DFT results

[MACE-MPA-0 (machine-learned potential)] Ta3MoIr8Co4 [Cm]: heat of formation = -0.4 eV/atom